Simulation summary

crystal  symmetry  system  theory  result
Sn4AgAuNi2  No. 12  neutral gold on the nickel site (AuNi), 32-atom cell  r²SCAN  density of states within about 0.4 eV of the Fermi level 0.395 states/eV per atom
Ti3NbGe8  C222  -  GGA-PBEsol  density of states within about 0.4 eV of the Fermi level 0.324 states/eV per atom
ZnSr2NAs  No. 11  -  PET-OMAD-S (machine-learned potential)  shear modulus (Hill average) 33.80 GPa; Young's modulus (Hill average) 83.64 GPa; Poisson's ratio (Hill average) 0.237; longitudinal speed of sound in a polycrystal 4.445 km/s; transverse speed of sound in a polycrystal 2.609 km/s; elastic Debye temperature 307.1 K
Ti6HfSc  No. 38  -  r²SCAN  density of states within about 0.4 eV of the Fermi level 1.004 states/eV per atom